{"compound": "(001)-oriented Mg4YPt2 surface", "space_group": "No. 136", "system": "film 6.7 angstroms in thickness", "method": "r2SCAN", "remark": "doubtful", "density of electronic states g(E) within roughly 0.2 eV on either side of the Fermi level [states/eV per atom]": 0.550}
{"compound": "MnFe2Ni3", "space_group": "No. 129", "method": "PBEsol", "a [Å]": 3.483, "c lattice constant [Å]": 10.61, "density [g/cc]": 8.842, "average nearest-neighbour interatomic distance [Å]": 2.463, "minimum nearest-neighbour distance [Å]": 2.463}
{"compound": "SrCa2Al", "system": "(110) film, about 8 Å thick (on the ordered crystal's own axes), with La for the outermost Ca", "method": "HSE06", "density of electronic states g(E) within roughly 0.2 eV on either side of the Fermi level [states/eV per atom]": 0.885}
{"compound": "InGa5Al2P8", "space_group": "No. 6", "system": "neutral antisite Al on the Ga sublattice (site 1 of 5), 32-atom supercell, referenced to the pure elements", "method": "r2SCAN", "formation enthalpy [eV]": -0.5}
{"compound": "Cs2MoOCl5", "space_group": "I4mm", "system": "(100) surface, 3.6 Å film", "method": "PBEsol", "net magnetic moment μ [μB per atom]": 0.1}
{"compound": "Pt4Te3Se5", "space_group": "No. 6", "method": "MS1", "remark": "doubtful: it includes the strain energy of another functional's geometry", "formation energy per atom [eV atom⁻¹]": -0.3}
{"compound": "Cu3Au-type Pt3In", "system": "Ca replacing In, substituted fraction x = 1/8", "method": "optB88-vdW", "remark": "doubtful: it includes the strain energy of another functional's geometry", "substitution energy E_sub [eV]": -1.5}
{"compound": "Sc5Al3N8", "space_group": "Pmmm", "method": "r2SCAN", "a [Å]": 3.044, "unit-cell parameter b [Å]": 4.399, "c lattice constant [Å]": 12.24}